Calculated properties

| crystal | symmetry | method | CIE L* | CIELAB a* | colour coordinate b* | C* (CIELAB color) |
|---|---|---|---|---|---|---|
| Hf2MoCo | P4/mmm | r²SCAN | 76 | 0.00 | -1 | 2 |
| Nb4AuInC2 | P-6m2 | r²SCAN | 76 | 4 | -2 | 4 |
| Rh3VS4 | P-43m | r²SCAN | 68 | 4 | -10 | 11 |
| Ba2Cu3AlGe4 | P-4m2 | r²SCAN | 71 | 0.00 | -4 | 4 |
| Ca2Mg3Cd | P63/mmc | r²SCAN | 89 | 2 | 5 | 5 |
| CaLaRh2 | Fm-3m | r²SCAN | 74 | 1 | 2 | 2 |
| NbRu2Pd | P4/mmm | r²SCAN | 85 | -1 | 0.00 | 1 |
| MgPd2Sb | P63/mmc | r²SCAN | 75 | 0.00 | 7 | 7 |
| Lu7Pd2Te2 | Imm2 | r²SCAN | 73 | 2 | 12 | 12 |
| Sc4CuZn | P4/mmm | r²SCAN | 76 | -3 | 7 | 7 |
| ScNi2Al | P63/mmc | r²SCAN | 73 | 0.00 | 1 | 1 |
| Pd7As2Te | I4/mmm | r²SCAN | 76 | 3 | 7 | 8 |
| Ca2Ni4Sb3As | P-4m2 | r²SCAN | 70 | 6 | 8 | 10 |
| Pd9AgSb2 | P4/mmm | r²SCAN | 85 | -1 | 2 | 3 |
| SrAu2Sn2 | P21/m | r²SCAN | 76 | 7 | 2 | 7 |
| MgIr3B | R-3m | r²SCAN | 77 | 5 | 0.00 | 5 |